Simulation summary

formula, space group, method, interband ε2 (0.5 eV), interband ε2 (0.75 eV), interband ε2 (1 eV), interband ε2 (1.25 eV), interband ε2 (1.5 eV), interband ε2 (2 eV)
V6Ga2C, I4/mmm, r2SCAN, 70, 43, 38, 36, 32, 22